Calculated properties

Measurements on CsTbCdSe3 (Cmcm) find a band gap of 2.67 eV (single crystal, (010) face). DFT-HSE06 gives CsTbCdSe$_{3}$ [Cmcm] (remark: 4f levels left out) a calculated smallest direct gap of 3.09 eV.